Simulation summary

crystal  system  functional  remark  ¹⁷O C_Q [MHz]
low-density amorphous structure of InGaZnO4 at 5.53 grams per cubic centimetre  O atom (bonded to 2 In and 1 Zn; 3.03 Å from the defect) at interstitial H (charge -1; as a hydroxyl; nearest metals Ga at 2.4 Å, Zn at 2.5 Å, In at 3.1 Å, Ga at 3.4 Å and Zn at 3.6 Å)  LAK on r2SCAN geometries  such values missed their lab check; a learned potential made the glass; metals trap two of the electrons, and in HSE06 such forms are almost never as stable as charge +1; includes a lasting rearrangement of the glass  3.73